Computed values

Sr4MnN4 (P-1) by r2SCAN → mean atoms-in-molecules (AIM) charge on Sr 1.33 e, mean atoms-in-molecules (AIM) charge on Mn 1.53 e, mean atoms-in-molecules (AIM) charge on N -1.65 e
Zn2GeO4 (R-3) by r2SCAN → in-plane (ab) electron effective mass 0.32 mₑ, electron effective mass along c 0.30 mₑ
Sc5In (Amm2) by r2SCAN → volume 24.1 Å^3/atom
CrPd14Bi (P4/mmm) by r2SCAN → electron occupation of the 3d subshell per chromium atom 4.7, mean energy of the filled chromium 3d states measured from the Fermi level -1.74 eV, electron occupation of the 4d subshell per palladium atom 9.3, mean energy of the filled palladium 4d states measured from the Fermi level -2.53 eV, electron occupation of the 6s subshell per bismuth atom 1.6, mean energy of the filled bismuth 6s states measured from the Fermi level -11.64 eV